[r2SCAN] In₁₁S₁₆ (space group P4̄m2, No. 115): bulk modulus = 53 GPa
[r2SCAN, quasi-harmonic to first order] B₂C₂Gd (space group P4/mbm, No. 127): mean linear thermal expansion at 300 K by r2SCAN = 5.8 10⁻⁶/K, mean linear thermal expansion from 300 to 1000 K by r2SCAN = 7.3 10⁻⁶/K, mean Grüneisen parameter at 300 K by r2SCAN = 1.19, thermal pressure coefficient at 300 K by r2SCAN = 2.69 MPa/K
[r2SCAN, of the electrons alone, at long wavelengths] ClGe (space group R3̄m, No. 166): birefringence = 1.293, refractive index = 2.810
[r2SCAN] ScNiGe (space group Pnma): London penetration depth without defects in r2SCAN, with any correction for spin-orbit coupling = 65 nm, coherence length without defects = 2703 nm, product of λ and the phonons' mean square energy in r2SCAN, with any correction for spin-orbit coupling = 143 meV², logarithmic mean energy of the phonons that couple in r2SCAN, with any correction for spin-orbit coupling = 17.1 meV